Simulation summary

κ-aluminium oxide(110) surface, terminated by AlO (out of Al5O8) over Al4O7 (out of Al5O8) and Al6O8, from the bulk band edges
functional: r²SCAN
IP: 7.3 eV

strontium dialuminate (SrAl4O7) (space group Pmn21), (210)-oriented surface, terminated by O over Al, from the bulk band edges
functional: HSE
IP: 9.9 eV

Ba3MgPtO6(11-20) surface (space group R-3c), terminated by 2 Ba over 2 O, from the bulk band edges
functional: r²SCAN
IP: 2.9 eV

Mg2Al4Si5O18 (space group Cccm), (111) surface, ending in half a plane of O over O and Mg, from the bulk band edges
functional: r²SCAN
IP: 8.0 eV